With DFT-r2SCAN, we obtain for Ti3TaMn8 (P3m1) a net spin moment of 0.00 μB per atom.